Simulation summary

We ran HSE06-D3(BJ)//r2SCAN+rVV10 with a ωB97M-V cluster correction on the reaction O-Pd(acac)* + HCOOH → O-Pd(O2CH)* + Hacac (co-reactant's ligand exchange; following O-H* + Pd(acac)2 → O-Pd(acac)* + Hacac; the grafted Pd is bonded to one O and one OH of the surface) on α-cristobalite SiO2(101) with 4.9 single silanols per nm² (1.63 nm² cell) (remark: not checked against measurements; other bonds change too) and found that its reaction energy (from the separated reactants to the separated products) is 1.07 eV and its desorption energy of the gaseous product is 0.59 eV.